Ru3CoCu6Al2 [Cm] by HSE03 => calculated band gap 0.0 eV
Y2Ag [P-62m] by LAK => DOS near E<sub>F</sub> (about ±0.2 eV) 0.637 states/eV per atom
Cu2RhI6 [R-3] by rVV10 => softest optical mode frequency at q = 0 (negative if unstable) 36.07 cm^-1
TaMn<sub>2</sub>P<sub>2</sub> [I4/mmm] by GGA-PBEsol => DOS near E<sub>F</sub> (about ±0.2 eV) 0.926 states/eV per atom
As2SSe2 [C2/m], at 1 GPa by vdW-DF-cx => volume 23 Å³/atom
Cr<sub>3</sub>Mn [Cmcm] by PBEsol+DMFT => largest paramagnetic-state d-shell local moment at long times 0.352 Bohr magnetons, maximum instantaneous local moment of a d shell 1.978 Bohr magnetons, mass enhancement factor 1.344
Ti<sub>2</sub>AuAl [I4/mmm], in the Hf<sub>2</sub>AuAl lattice by r²SCAN => magnetic moment per atom 0.5 μB/atom
Au<sub>3</sub>Ge [Pm-3m] by HSE (remark: doubtful: it includes the strain energy of another functional's geometry) => energy relative to the Pmmn phase 48.89 meV/atom
Sr3Zn3SeTeS4 [C2] by BEEF-vdW => effective mass of electrons 0.19 m0
MoSn<sub>3</sub>S<sub>7</sub>Te [P3m1] by rev-vdW-DF2 => volume 23 Å³/atom
SnHgS<sub>2</sub> [P3m1], pressurized to 2 GPa by r²SCAN => calculated lowest direct band-gap energy E<sub>dir</sub> 1.134 eV
MgZnSeTe [R3m] by RPA@r2SCAN (remark: doubtful: it includes the strain energy of another functional's geometry) => ΔE<sub>f</sub> -0.9 eV atom⁻¹
MgGaAlS<sub>3</sub>Se [Cm] by SOGGA => volume 22 Å³/atom
YCo<sub>2</sub>P<sub>2</sub> [P4/nmm] by PET-OMat-S (machine-learned potential) => Hill shear modulus 72.54 GPa, VRH Young's modulus 188.7 GPa, stiffness matrix element C11 232.4 GPa, stiffness matrix element C12 114.1 GPa, stiffness matrix element C13 116.7 GPa, stiffness matrix element C33 259.2 GPa
SnMoSSe<sub>3</sub> [Pm] by r2SCAN+SOC (remark: doubtful: the average over energy may be far from the value at the Fermi level itself, and can even change the other way) => DOS near E<sub>F</sub> (about ±0.2 eV) 0.311 states/eV per atom
PdSi3P4 [I-42m] by SevenNet-l3i5 (machine-learned potential) => stiffness matrix element C44 22.54 GPa, ν<sub>H</sub> 0.411, speed of sound (longitudinal, polycrystalline) 5.547 km/s, transverse sound velocity v<sub>t</sub> of the polycrystalline aggregate 2.160 km/s, elastic-constant Debye temperature T<sub>D</sub> 274.6 K